First-principles data

Task: estimate the HSE06@PBE result for orthorhombic AlGa$_2$N$_3$ (100) [Imm2] (9.5 Å slab).
Answer: CBM depth below vacuum 3.37 eV